Simulation summary

At the r²SCAN level, C on Si's site next to F on C's site in 4H-SiC [P63mc] (on the hexagonal site of Si and the quasi-cubic site of C, net spin 1 μB at charge +2 and 0 μB at charge +1) (remark: may be a broken-symmetry spin state) shows a mass-weighted displacement ΔQ between the charge states (+2/+1) of 3.15 amu^½ Å and a largest displacement of an atom between the charge states (+2/+1) of 0.63 Å.
At the HSE level, Cd on the Ga site in β-Ga2O3 [No. 12] (at the Ga site with 6 O neighbors (average distance 2.00 Å), spin moment 1 μB in the 0 charge state and 0 μB in the -1 charge state) shows a mass-weighted displacement ΔQ between the charge states (0/-1) of 1.70 amu^½ Å and a largest displacement of an atom between the charge states (0/-1) of 0.09 Å.
At the DD-r2SCAN level, the complex formed by Si on the N site and H in an interstitial position in beta-Si3N4 [No. 176] (N sublattice position coordinated by 3 Si atoms, mean separation 1.74 Å, total spin magnetization 1 μB (charge state -1), 0 μB (charge state -2), metastable state of the -2 defect) (remark: one charge is never the lowest (negative U); the pair isn't bound at some charges) shows a mass-weighted displacement ΔQ between the charge states (-1/-2) of 2.53 amu^½ Å and a largest displacement of an atom between the charge states (-1/-2) of 0.39 Å.
At the DD-r2SCAN level, the complex formed by a substitutional In atom and a substitutional Zn atom in diamond cubic Si (spin-polarized, total moment 1 μB at charge state 0 and 0 μB at charge state -1) (remark: depends on the cell's size) shows a mass-weighted displacement ΔQ between the charge states (0/-1) of 0.69 amu^½ Å and a largest displacement of an atom between the charge states (0/-1) of 0.04 Å.
According to DD-r2SCAN, the complex formed by Ge on the Al site and a N monovacancy in wurtzite AlN (total magnetization (μB): 1 for q = -1, 0 for q = -2, metastable minimum for q = -2) (remark: one charge is never the lowest (negative U)) has a mass-weighted displacement ΔQ between the charge states (-1/-2) of 3.38 amu^½ Å and a largest displacement of an atom between the charge states (-1/-2) of 0.30 Å.
At the HISS level, Fe on the Si site in Si2N2O [No. 36] (spin-polarized, total moment 5 μB at charge state -1 and 4 μB at charge state -2) shows a mass-weighted displacement ΔQ between the charge states (-1/-2) of 1.46 amu^½ Å and a largest displacement of an atom between the charge states (-1/-2) of 0.19 Å.
At the HSE level, the complex formed by N on the O site and F in an interstitial position in low quartz (SiO2) (spin-polarized, total moment 1 μB at charge state -1 and 0 μB at charge state -2) (remark: it has rearranged away from the named sites; the pair isn't bound at some charges) shows a mass-weighted displacement ΔQ between the charge states (-1/-2) of 12.93 amu^½ Å and a largest displacement of an atom between the charge states (-1/-2) of 2.23 Å.
At the HISS level, Ga on the Sb site in zinc-blende GaSb (spin-polarized, total moment 1 μB at charge state -1 and 0 μB at charge state -2) shows a mass-weighted displacement ΔQ between the charge states (-1/-2) of 2.19 amu^½ Å and a largest displacement of an atom between the charge states (-1/-2) of 0.10 Å.
At the HSE level, Zn-on-Si substitutional defect near the amorphous SiO2/amorphous InGaZnO4 heterointerface (5.7 Å deep in the a-SiO2 layer measured from interface 2, bonded to 4 O) (remark: one site in one model; includes a wider rearrangement of the stack; involves a charge at which the stack's own anions bond to each other; this method missed its lab check; includes rebonding) shows a mass-weighted displacement ΔQ between the charge states (0/-2) of 26.2 amu^½ Å.
According to HISS, an O interstitial in monoclinic ZrO2 [No. 14] (spin-polarized, total moment 1 μB at charge state +1 and 0 μB at charge state 0) (remark: one charge is never the lowest (negative U)) has a mass-weighted displacement ΔQ between the charge states (+1/0) of 5.73 amu^½ Å and a largest displacement of an atom between the charge states (+1/0) of 0.87 Å.
At the r²SCAN level, N on the O site in bixbyite Sc2O3 (spin-polarized, total moment 2 μB at charge state +3 and 1 μB at charge state +2) (remark: one charge is never the lowest (negative U)) shows a mass-weighted displacement ΔQ between the charge states (+3/+2) of 1.78 amu^½ Å and a largest displacement of an atom between the charge states (+3/+2) of 0.16 Å.
At the r²SCAN level, O on the As site in cubic AlAs (spin-polarized, total moment 1 μB at charge state 0 and 0 μB at charge state -1) shows a mass-weighted displacement ΔQ between the charge states (0/-1) of 6.83 amu^½ Å and a largest displacement of an atom between the charge states (0/-1) of 0.72 Å.